Calculated properties

OsAl (Pm-3m) was studied in RPBE on rescaled r2SCAN geometries (remark: not checked against measurements), where its bulk ballistic conductance per unit area along [11̄0] at 300 K equals 1.33 ×10¹⁵ S/m². Within r2SCAN on r2SCAN+rVV10 geometries, a surface Zr atom (bonded to 6 O; 1.3 Å below the adsorbate-free surface's top heavy atom) beside the adsorbed product of the step O-H* + (O)2Zr(NMe2)2* → (O)3Zr(NMe2)* + HNMe2 (earlier: Zr(NMe2)4 binds at O-H and loses NMe2 as HNMe2, then the grafted group loses NMe2 as HNMe2 to another O-H) on hydroxylated monoclinic ZrO2(-111), with 4.5 bridging OH per nm² (coverage 0.75 per nm²) (remark: the product may have lower forms) is found to have a Bader effective charge of zirconium in the ground state of 2.65 e. Within harmonic transition-state theory on r2SCAN+rVV10//rev-vdW-DF2, the reaction Co(acac)2* → Co(acac)* + acac* on Si-terminated CoSi2(111) precovered with 2.7 N(CH3)2 per nm² (1.49 nm² cell, acac: acetylacetonate) (remark: the same calculation in rev-vdW-DF2 missed its lab check on clean surfaces' barriers; may be too fast, as any rise to the separated fragments isn't counted; may be bound too weakly, as this method favours another spin) is found to have a 200 °C forward rate constant, log10(k/s⁻¹) of 13.0, a 300 °C forward rate constant, log10(k/s⁻¹) of 13.1, a 400 °C forward rate constant, log10(k/s⁻¹) of 13.1 and a log10 of the reactive sticking coefficient at 300 °C, neglecting site blocking by the layer of 0.0. Within HSE06-D3(BJ)//r2SCAN+rVV10, the reaction PH3(g) + CH3* → PH2* + CH4(g) (exchange with a surface group; the molecule's H atom bonds to the surface group's C atom, and the rest of the molecule stays on the surface) at a surface Ga atom at the trench's edge on β2(2×4) reconstruction of otherwise bare GaAs(001) (with an H-terminated As neighbour, 2.55 nm² supercell) (remark: not checked against measurements) is found to have an activation barrier relative to the adsorbed state of 1.39 eV, a transition state energy with respect to the isolated reactants of 0.43 eV and a barrier for the back reaction of the adsorbed products of 0.99 eV.